Calculated properties

MACE-MPA-0 (machine-learned potential) predicts that monoclinic Y₂Nb₂C₃ in No. 12 has an energy of formation of -0.51 eV/atom.

vdW-DF3-opt2 gives Hf2PSe in R3m (remark: doubtful: it includes the strain energy of another functional's geometry) an energy of formation of -1.21 eV/atom.

AM05 gives rhombohedral Ta₃V₃Pt₂ in No. 155 (remark: doubtful: it includes the strain energy of another functional's geometry) an energy of formation of -0.42 eV/atom.

PBEsol predicts that monoclinic Rb₂Li₂Zn₂TeS₃ in No. 5 (remark: doubtful: it relaxed to a cell whose proportions differ from the given one's by over 8%) has an energy of formation of -1.05 eV/atom.

MACE-MPA-0 (machine-learned potential) gives Cs3RbOBr2 in Immm an energy of formation of -1.55 eV/atom.

MACE-MPA-0 (machine-learned potential) predicts that orthorhombic Ba₄ZnCuH₁₂ in No. 65 has an energy of formation of -0.41 eV/atom.

r²SCAN-L gives tetragonal CaAuBi₂ in No. 129 (remark: doubtful: it includes the strain energy of another functional's geometry) an energy of formation of -0.45 eV/atom.

rVV10 predicts that monoclinic WMoSe₂Te₂ in No. 8 has an energy of formation of -0.29 eV/atom.

r²SCAN+SOC predicts that tetragonal MgSc₂Ir in No. 123 has an energy of formation of -0.61 eV/atom.

LDA predicts that orthorhombic Sr₂Ag in No. 62 (remark: doubtful: it includes the strain energy of another functional's geometry) has an energy of formation of -0.16 eV/atom.

PET-MAD-S 1.6 (machine-learned potential) gives Pt8Sn in I4/mmm an energy of formation of -0.16 eV/atom.

PET-OMat-S (machine-learned potential) gives tetragonal Ta₄IrCo in No. 124 an energy of formation of -0.32 eV/atom.

SevenNet-0 (machine-learned potential) gives Mo5Ir4Ni in P4/mmm an energy of formation of -0.29 eV/atom.

PET-OMat-S (machine-learned potential) predicts that hexagonal CsZnAs in No. 187 has an energy of formation of -0.43 eV/atom.

r²SCAN+rVV10 predicts that trigonal Ni₂AuInSb in No. 156 has an energy of formation of -0.17 eV/atom.

r2SCAN gives hexagonal Zr₃PtCu₂Al₃ in No. 189 an energy of formation of -0.72 eV/atom.

rVV10 gives monoclinic In₄Ga₂Te₃Se₃ in No. 8 an energy of formation of -0.38 eV/atom.

SevenNet-0 (machine-learned potential) gives tetragonal Ag₅SF₄ in No. 87 an energy of formation of -0.82 eV/atom.

PBEsol gives monoclinic BaSrCa₂Zn₄Sn₄ in No. 12 an energy of formation of -0.54 eV/atom.

PBEsol gives rhombohedral CoPt₂Ni₂ in No. 160 an energy of formation of 0.05 eV/atom.

OFR2 predicts that monoclinic Sc₄TeSe₅ in No. 5 (remark: doubtful: it includes the strain energy of another functional's geometry) has an energy of formation of -1.70 eV/atom.

HSE06 predicts that trigonal LaYCu₂O₄ in No. 164 has an energy of formation of -2.45 eV/atom.

rev-vdW-DF2 predicts that monoclinic NbW₃S₈ in No. 6 (remark: doubtful: it includes the strain energy of another functional's geometry) has an energy of formation of -1.11 eV/atom.

PET-OMat-S (machine-learned potential) predicts that orthorhombic La₃PSe₂ in No. 71 has an energy of formation of -1.91 eV/atom.

r2SCAN predicts that trigonal SrLaAg₂Ge₂ in No. 164 has an energy of formation of -0.61 eV/atom.

LDA gives monoclinic InSbS in No. 12 an energy of formation of -0.37 eV/atom.

r2SCAN predicts that monoclinic AgTeI in No. 12 has an energy of formation of -0.27 eV/atom.

r²SCAN+D3(BJ)-ATM gives triclinic Ba₂Ru₇O₁₈ in No. 2 (remark: doubtful: it includes the strain energy of another functional's geometry) an energy of formation of -1.53 eV/atom.

LDA predicts that tetragonal FePt₄Ni₄ in No. 139 (remark: doubtful: it includes the strain energy of another functional's geometry) has an energy of formation of -0.09 eV/atom.

rVV10 gives a 2D sheet of monoclinic Ti₂STe₃ in No. 6 (1 layer thick) an energy of formation of -0.74 eV/atom.

RPA@r²SCAN predicts that monoclinic Li₃Al₂GaO₆ in No. 12 (remark: doubtful: it includes the strain energy of another functional's geometry) has an energy of formation of -2.77 eV/atom.

PET-OMat-S (machine-learned potential) predicts that rhombohedral Y₄Ru₂Ag in No. 166 has an energy of formation of -0.30 eV/atom.